DFT results

Th diffusion along the Σ9 (221)[1-10] symmetric tilt grain boundary in fcc Ir by DFT-PBEsol (remark: the same calculation in r2SCAN missed its lab check) → Q = E_f + Em along [1-10] (E_f = 0 if no defect must form) 3.45 eV, Q = E_f + Em along [11-4] (E_f = 0 if no defect must form) 4.62 eV, activation energy difference relative to bulk diffusion, along the easiest direction 0.07 eV, segregation-corrected activation energy difference, Qgb + E_seg − Q_bulk (easiest direction) -3.20 eV
Hf diffusion in bulk Rh by DFT-r2SCAN (remark: this method missed its lab check) → Q = E_f + Em (E_f = 0 if no defect must form) 3.54 eV
Mn diffusion along the Σ5 (001) twist grain boundary in fcc Cu by DFT-PBEsol (remark: the same calculation in r2SCAN missed its lab check) → Q = E_f + Em along [310] (E_f = 0 if no defect must form) 1.01 eV
H diffusion along the coincidence interface of Mo(001) with TiN(001), 8:9 lattice match, 45° rotation, strains of -0.7% and -0.7% in TiN by DFT-PBEsol (remark: the same calculation in r2SCAN missed its lab check; an idealized interface) → Q = E_f + Em along [010] (E_f = 0 if no defect must form) 0.56 eV, Q = E_f + Em along [-100] (E_f = 0 if no defect must form) 0.56 eV, activation energy difference relative to bulk diffusion, along the easiest direction 0.40 eV, segregation-corrected activation energy difference, Qgb + E_seg − Q_bulk (easiest direction) -0.43 eV
O diffusion along the coincidence interface of Ru(0001) with β-Si3N4(0001), 25:3 lattice match, 30° rotation, strains of 2.6% and 2.6% in Si3N4 by DFT-PBEsol (remark: the same calculation in r2SCAN missed its lab check; an idealized interface) → Q = E_f + Em along [2-1-10] (E_f = 0 if no defect must form) 1.62 eV, Q = E_f + Em along [01-10] (E_f = 0 if no defect must form) 1.62 eV, activation energy difference relative to bulk diffusion, along the easiest direction 0.58 eV, segregation-corrected activation energy difference, Qgb + E_seg − Q_bulk (easiest direction) -2.58 eV
Si diffusion along the Σ3 (110) twist grain boundary in bcc W by DFT-PBEsol (remark: the same calculation in r2SCAN missed its lab check) → Q = E_f + Em along [1-12] (E_f = 0 if no defect must form) 4.41 eV, Q = E_f + Em along [1-1-1] (E_f = 0 if no defect must form) 4.41 eV, activation energy difference relative to bulk diffusion, along the easiest direction -0.57 eV, segregation-corrected activation energy difference, Qgb + E_seg − Q_bulk (easiest direction) -0.84 eV
O diffusion in bulk Al by RPBE (remark: the same calculation in r2SCAN missed its lab check) → Q = E_f + Em (E_f = 0 if no defect must form) 1.01 eV
Al diffusion along the coincidence interface of Ir(111) with N-terminated TiN(111), matched at 16:13 surface cells, rotated by 13.9°, TiN strained by 0.8% and 0.8% by DFT-PBEsol (remark: the same calculation in r2SCAN missed its lab check; an idealized interface) → Q = E_f + Em along [-101] (E_f = 0 if no defect must form) 1.60 eV, Q = E_f + Em along [1-21] (E_f = 0 if no defect must form) 1.60 eV, activation energy difference relative to bulk diffusion, along the easiest direction -2.85 eV, segregation-corrected activation energy difference, Qgb + E_seg − Q_bulk (easiest direction) -3.93 eV
oxygen volume diffusion in crystalline fcc silver by DFT-PBEsol (remark: the same calculation in r2SCAN missed its lab check) → Q = E_f + Em (E_f = 0 if no defect must form) 0.47 eV
H diffusion along the coincidence interface of Ru(0001) with N-terminated wurtzite AlN(000-1), 4:3 lattice match, 30° rotation, strains of 0.5% and 0.5% in AlN by RPBE (remark: the same calculation in r2SCAN missed its lab check; an idealized interface) → Q = E_f + Em along [2-1-10] (E_f = 0 if no defect must form) 0.49 eV, Q = E_f + Em along [01-10] (E_f = 0 if no defect must form) 0.49 eV, activation energy difference relative to bulk diffusion, along the easiest direction -0.01 eV, segregation-corrected activation energy difference, Qgb + E_seg − Q_bulk (easiest direction) -0.03 eV
Ag diffusion along the (11-22)[1-100] symmetric tilt grain boundary in hcp Ru by RPBE (remark: the same calculation in r2SCAN missed its lab check) → Q = E_f + Em along [1-100] (E_f = 0 if no defect must form) 3.77 eV, Q = E_f + Em along [11-2-3] (E_f = 0 if no defect must form) 3.29 eV, activation energy difference relative to bulk diffusion, along the easiest direction -1.16 eV, segregation-corrected activation energy difference, Qgb + E_seg − Q_bulk (easiest direction) -1.61 eV
H diffusion along the (10-11)[1-210] symmetric tilt grain boundary in hcp Ti by RPBE (remark: the same calculation in r2SCAN missed its lab check) → Q = E_f + Em along [1-210] (E_f = 0 if no defect must form) 0.37 eV, Q = E_f + Em along [10-1-2] (E_f = 0 if no defect must form) 0.51 eV, activation energy difference relative to bulk diffusion, along the easiest direction -0.10 eV, segregation-corrected activation energy difference, Qgb + E_seg − Q_bulk (easiest direction) -0.19 eV
Cl diffusion along the Cu(111)/N-terminated WC-type TaN(0001) coincidence interface, 4:3 lattice match, 30° rotation, strains of -0.6% and -0.6% in TaN by RPBE (remark: the same calculation in r2SCAN missed its lab check; an idealized interface) → Q = E_f + Em along [-101] (E_f = 0 if no defect must form) 0.67 eV, Q = E_f + Em along [1-21] (E_f = 0 if no defect must form) 0.67 eV, activation energy difference relative to bulk diffusion, along the easiest direction -0.58 eV, segregation-corrected activation energy difference, Qgb + E_seg − Q_bulk (easiest direction) -1.09 eV
Mg GB diffusion in bcc Mo (along the Σ3(111)[1-10] STGB) by RPBE (remark: the same calculation in r2SCAN missed its lab check) → Q = E_f + Em along [1-10] (E_f = 0 if no defect must form) 2.52 eV, Q = E_f + Em along [11-2] (E_f = 0 if no defect must form) 2.52 eV, activation energy difference relative to bulk diffusion, along the easiest direction -1.34 eV, segregation-corrected activation energy difference, Qgb + E_seg − Q_bulk (easiest direction) -1.90 eV
Mo diffusion along the coincidence interface of Rh(111) with Si-terminated 3C-SiC(111), 4:3 lattice match, 30° rotation, strains of 0.7% and 0.7% in SiC by DFT-r2SCAN (remark: this method missed its lab check; an idealized interface) → Q = E_f + Em along [-101] (E_f = 0 if no defect must form) 3.47 eV, Q = E_f + Em along [1-21] (E_f = 0 if no defect must form) 3.47 eV, activation energy difference relative to bulk diffusion, along the easiest direction -0.46 eV, segregation-corrected activation energy difference, Qgb + E_seg − Q_bulk (easiest direction) -0.53 eV
Al diffusion along the coincidence-site-lattice interface between Ru(0001) and N-terminated TiN(111), 16:13 lattice match, 13.9° rotation, strains of 0.3% and 0.3% in TiN by DFT-PBEsol (remark: the same calculation in r2SCAN missed its lab check; an idealized interface) → Q = E_f + Em along [2-1-10] (E_f = 0 if no defect must form) 3.71 eV, Q = E_f + Em along [01-10] (E_f = 0 if no defect must form) 3.71 eV, activation energy difference relative to bulk diffusion, along the easiest direction -1.33 eV, segregation-corrected activation energy difference, Qgb + E_seg − Q_bulk (easiest direction) -2.33 eV